compound & case & method & remark & activation barrier from the adsorbed reactant [eV] \\
\hline
the reaction Ru(CH2CHCHCH2)(CO)3* → Ru(CH2CHCHCH)(CO)3* + H* on Ru(0001) precovered with 10.1 H per nm² & 1.59 nm² cell & optB88-vdW//rev-vdW-DF2 & the same calculation in rev-vdW-DF2 missed its lab check on clean surfaces' barriers; a ligand is bound by another atom than usual; the search may have missed a lower arrangement of the layer & 0.67 \\